DFT results

compound & space group & system & functional & remark & result \\
\hline
Ni at the bcc Mo Σ17 (530)[001] symmetric tilt grain boundary & - & most stable interstitial site, solute coverage of 1 atom per 0.87 nm² & r2SCAN & this method missed its lab check & impurity segregation energy with respect to the substitutional position in bulk Mo (negative = attractive) -0.98 eV \\
OH-terminated 4H-SiC(0001) (one OH per surface Si atom) & - & gain peak (mostly the O-H stretch of hydrogen-bonded OH bonded to Si; the highest in wavenumber of 3 such) in the infrared difference spectrum (after less before, reacting groups only, field normal to the surface, 20 cm-1 line width) of the step O-H* + HfCl4 → O-HfCl3* + HCl, supercell cross-section 1.0 nm² & r2SCAN+rVV10 & not checked against measurements; an idealized termination; the product may have lower forms & infrared intensity per cell of a single line as high as the gain peak 17 km/mol \\
bare CoSi2(111), ending in a Si-Co-Si trilayer & - & surface Co atom (bonded to 7 Si, and to Br and Ti of the adsorbate; 0.3 Å below the adsorbate-free surface's top heavy atom) beside reacted TiBr4 (split into Br3Ti (on Co and Si) and Br (on Co and Si)), coverage 0.91 per nm² & r2SCAN ΔSCF on r2SCAN+rVV10 geometries & its lab check passed, but had no case like this; other products may be lower & Co 2p3/2 core-level shift with respect to the substrate line -0.09 eV; initial-state contribution to the substrate-referenced cobalt 2p3/2 binding-energy shift 0.14 eV; final-state term of ΔE$_B$(Co 2p3/2) relative to the substrate peak -0.23 eV \\
Ce-doped InGaZnO$_4$ (R3m, 11.1% of In sites substituted, 1.4×10²¹ cm⁻³) & - & crystal with separate Ga and Zn layers, neutral dopants in a periodic supercell, undoped r2SCAN lattice parameters, without SOC & TASK on r2SCAN geometries & not checked against measurements; dopant states pin the Fermi level, so the carrier count is an estimate & mean energy of the minority-spin Ce f level in the conduction band (above the valence band edge) 5.28 eV; bottom of the minority-spin Ce f level in the conduction band (above the valence band edge) 5.10 eV; top of the minority-spin Ce f level in the conduction band (above the valence band edge) 5.59 eV; filling of the minority-spin Ce f level in the conduction band 0.0 %; share on Ce of the minority-spin Ce f level in the conduction band 92 % \\
a-InGaO (In:Ga = 1:2) & - & O atom (bonded to 2 In and 2 Ga; to 1 In and 2 Ga without the defect; 2.49 Å from the defect) at an O vacancy (charge 0; the missing O was bonded to 3 Ga; nearest metals Ga at 1.4 Å, Ga at 1.6 Å, Ga at 2.3 Å, In at 3.2 Å and In at 3.7 Å) & HSE06 on r2SCAN geometries & such values missed their lab check; a learned potential made the glass; includes a lasting rearrangement of the glass & ¹⁷O C_Q 3.01 MHz \\
a-InGaO (In:Ga = 3:1) & - & O atom (bonded to 3 In and 1 Ga at 1.95 to 2.35 Å), no defects, quench #8 & HSE06 on r2SCAN geometries & such values missed their lab check; a learned potential made the glass & ¹⁷O C_Q -1.61 MHz \\
rutile TiO2 with 1 Zn for Ti and 2 interstitial H in 16 formula units & - & lowest arrangement found, stress-free, space group P-1 & DD-PBE0 on r2SCAN+rVV10 geometries & not checked against measurements; the rutile cell can't hold a distortion that may lower it & calculated band-gap energy 3.31 eV \\
rutile GeO$_2$ & P4$_2$/mnm, #136 & Ni replacing Ge, charge -2, spin 1, about D2h symmetry, nucleus: Ni with 6 O at 1.99 to 2.01 Å, part of the defect and with the most spin & DD-PBE0 on HSE06 geometries & - & N↑ − N↓ in the atom's Voronoi cell 1.735 electrons \\
pristine monoclinic ZrO$_2$(-111) & - & C atom (bonded to 3 H and C; one of 6 alike) of intact adsorbed SiH2(NHtBu)2, surface coverage 0.75 nm⁻² & PBEsol ΔSCF on r2SCAN+rVV10 geometries & its lab check passed, but had no case like this & C 1s core-level binding energy (CLBE, from the surface's pre-adsorption vacuum level, aligned to one measured peak) 289.82 eV \\
diamond cubic Si & - & pair made of an Al substitutional and a C interstitial, total magnetization (μB): 1 for q = 0, 0 for q = -1, metastable minimum for q = 0 & DD-r2SCAN & such barriers missed their lab check, and real ones can be far lower & classical barrier for electron capture at charge state 0 (configuration-coordinate diagram) 0.42 eV; Marcus barrier for electron capture in charge state 0 0.39 eV; Marcus barrier for hole capture in charge state -1 0.78 eV \\
sapphire (Al$_2$O$_3$) & - & pair made of La replacing Al and a vacant O site, spin magnetic moments of 1 and 0 μB in charge states +3 and +2, respectively & DD-r2SCAN & such values missed their lab check & E$_{rel}$ (q = +3, from the q = +2 geometry) 1.59 eV; Huang–Rhys S of the final charge state +3 after a vertical transition at the geometry of charge state +2 24; ħω_eff, charge state q = +3, along the +3/+2 configuration coordinate 58 meV; E$_{rel}$ (q = +2, from the q = +3 geometry) 1.74 eV; Huang–Rhys S of the final charge state +2 after a vertical transition at the geometry of charge state +3 25; ħω_eff, charge state q = +2, along the +3/+2 configuration coordinate 64 meV \\
decomposition of surface-bound NH$_3$ to surface-bound NH$_2$ and H on Rh(111) with 11.9 coadsorbed F atoms per nm² & - & cell cross-section 1.01 nm^2 & harmonic transition-state theory on r2SCAN+rVV10//rev-vdW-DF2 & the same calculation in rev-vdW-DF2 missed its lab check on clean surfaces' barriers; the slab's lower magnetic state isn't used & log10 k$_f$(200 °C) in s⁻¹ -12.6; log10 k$_f$(300 °C) in s⁻¹ -8.1; log10 k$_f$(400 °C) in s⁻¹ -5.0 \\